Calculated properties

TeTi5 (Cmmm) / HSE06 / calculated band gap 0.0 eV
Al3RhTi2 (P3m1) / PBEsol / elastic constant C33 271.6 GPa / elastic constant C44 44.83 GPa / Drude plasma energy (mean over directions) 3.003 eV / Drude plasma energy (in the basal plane) 3.578 eV / Drude plasma energy (along c) 1.205 eV / resistivity times mean free path, ρλ (mean over directions) 19.88 10⁻¹⁶ Ω m²